Compound & Case & Functional & Remark & Charge state at the electrode's Fermi level [e] \\
\hline
substitutional F_O in the a-HfO₂-based stack between TiN(001) electrodes, O excess 5.2 nm⁻² & 5.2 Å from the electrode's outer plane at interface 1, in the amorphous HfO2, at a site bonded to 3 Hf, 8.6×10¹³ per cm² & LAK & one site in one model; the charge is unsure & 1 \\